formula & symmetry & case & theory & remark & result & experiment \\
\hline
titanium monosulfide (TiS) & - & thin film exposing the (11$\bar{2}$0) face, roughly 11 Å in thickness, outermost S sites occupied by Se & GGA-PBEsol & - & density of states within about 0.2 eV of the Fermi level 0.575 states/eV per atom; spin polarisation near the Fermi level 14.22 %; largest spin moment on one atom 0.870 μB & - \\
tetragonal MgIn$_3$(100) & No. 139 & film thickness 11.5 Å & GGA-PBE & - & density of states within about 0.2 eV of the Fermi level 0.402 states/eV per atom & - \\
tetragonal YB$_2$C$_2$(101) & No. 127 & film thickness 8.8 Å & GGA-PBEsol & - & density of states within about 0.2 eV of the Fermi level 0.222 states/eV per atom & - \\
trigonal HfNbAlC(10$\bar{1}$0) & No. 164 & film thickness 5.5 Å & GGA-PBE & - & density of states within about 0.2 eV of the Fermi level 0.717 states/eV per atom & - \\
monoclinic AlPb(100) & No. 12 & film thickness 15.8 Å & GGA-PBE & - & density of states within about 0.2 eV of the Fermi level 0.492 states/eV per atom & - \\
monoclinic GaAl$_5$(100) & No. 12 & film thickness 18.1 Å & GGA-PBEsol & - & density of states within about 0.2 eV of the Fermi level 0.440 states/eV per atom & - \\
rock-salt zirconium nitride(001) & No. 225 & film thickness 11.4 Å & rev-vdW-DF2 & - & density of states within about 0.2 eV of the Fermi level 0.352 states/eV per atom & - \\
Ta2NbC3 & Immm & (001) surface, 9.4 Å film & DFT-LDA & - & density of states within about 0.2 eV of the Fermi level 0.399 states/eV per atom & - \\
tetragonal AuInSn(110) & No. 107 & film thickness 9.3 Å & GGA-PBE & - & density of states within about 0.2 eV of the Fermi level 0.509 states/eV per atom & - \\
L10 NiFe & No. 123 & - & GGA-PBEsol & - & density of states within about 0.2 eV of the Fermi level 0.636 states/eV per atom; mean Fermi velocity 4.565 10⁵ m/s; spin polarisation near the Fermi level -31.70 %; largest spin moment on one atom 2.533 μB & Fe0.5Ni0.5 (alloy, Fm-3m): ordered moment 2.6 μB (for Fe, neutron diffraction and magnetometry) \\
trigonal Ag$_2$CuAl(11$\bar{2}$0) & No. 156 & film thickness 8.5 Å & GGA-PBEsol & doubtful & density of states within about 0.2 eV of the Fermi level 0.253 states/eV per atom & - \\
tetragonal BeTa$_2$ & No. 140 & - & revPBE & - & density of states within about 0.2 eV of the Fermi level 0.676 states/eV per atom & - \\